Calculated properties

2×1-reconstructed Si(001), otherwise Cl-terminated, reaction Si2H6(g) → SiH3* + SiH3* (dissociative adsorption) at the two atoms of one dimer (bare Si and bare Si), 2.36 nm² cell by transition-state theory on r2SCAN+rVV10 (remark: this method missed its lab check on barriers) → log10 of the surface reaction rate constant in s⁻¹, starting from the adsorbed state, at 800 °C 9.8, log10 of the surface reaction rate constant in s⁻¹, starting from the adsorbed state, at 1000 °C 10.1
α-cristobalite SiO2(101) with 4.9 single silanols per nm², reaction O-Hf(NEt2)3* + H2O + H2O → O-Hf(NEt2)2(OH)* + HNEt2 + H2O (co-reactant's ligand exchange; following O-H* + Hf(NEt2)4 → O-Hf(NEt2)3* + HNEt2; the grafted Hf is bonded to one O and one OH of the surface), 1.63 nm² cell by transition-state theory on HSE06-D3(BJ)//r2SCAN+rVV10 (remark: r2SCAN+rVV10 missed its lab check on barriers; a barrierless path may exist; a higher saddle may lie on the way; a lower path may exist) → log10 of the surface reaction rate constant in s⁻¹, starting from the adsorbed state, at 100 °C 5.1, log10 of the surface reaction rate constant in s⁻¹, starting from the adsorbed state, at 200 °C 6.5, log10 of the surface reaction rate constant in s⁻¹, starting from the adsorbed state, at 300 °C 7.4, log10 of the surface reaction rate constant in s⁻¹, starting from the adsorbed state, at 400 °C 8.0
2×1-reconstructed Ge(001), otherwise H-terminated, reaction Cl* + H* → HCl(g) (recombinative desorption) at the two atoms of one dimer (Ge-Cl and Si-H), 2.56 nm² cell by transition-state theory on HSE06-D3(BJ)//r2SCAN+rVV10 with a ωB97M-V cluster correction (remark: r2SCAN+rVV10 missed its lab check on barriers; the products lie above the transition state; the saddle may be that of another motion) → base-10 logarithm of the barrier-crossing rate constant in s⁻¹ at 300 °C -5.9, base-10 logarithm of the barrier-crossing rate constant in s⁻¹ at 400 °C -2.8, base-10 logarithm of the barrier-crossing rate constant in s⁻¹ at 500 °C -0.5
β-Si3N4(0001) with 6.0 NH2 and 6.0 NH per nm², reaction N-H* + SiHCl3 → N-SiCl3* + H2 (first ligand exchange), 1.50 nm² cell by transition-state theory on HSE06-D3(BJ)//r2SCAN+rVV10 with a CCSD(T) cluster correction (remark: r2SCAN+rVV10 missed its lab check on barriers) → base-10 logarithm of the forward reaction rate constant (s⁻¹) from the adsorbed complex at 300 °C -0.3, base-10 logarithm of the forward reaction rate constant (s⁻¹) from the adsorbed complex at 400 °C 1.5